Calculated properties

optB88-vdW//r2SCAN+rVV10 predicts that an inhibitor layer of CF3COOH (bound by CF3COOH + OH* → C2O2F3* + H2O) on amorphous SiO2 with 4.1 OH per nm² (1.45 nm² cell) (remark: r2SCAN+rVV10 missed its lab check on layers' densities and losses; one patch of a glass that a learned potential made; the slab has a lower form) has a reaction energy per additional molecule on increasing the coverage from 0 to 0.7 nm⁻² of -0.14 eV, a reaction energy per additional molecule on increasing the coverage from 0.7 to 1.4 nm⁻² of 0.17 eV, a reaction energy per additional molecule on increasing the coverage from 1.4 to 2.1 nm⁻² of 0.06 eV, a reaction energy per additional molecule on increasing the coverage from 2.1 to 2.8 nm⁻² of -0.04 eV, a reaction energy per additional molecule on increasing the coverage from 2.8 to 3.4 nm⁻² of 0.16 eV and a reaction energy per additional molecule on increasing the coverage from 3.4 to 4.1 nm⁻² of 0.70 eV.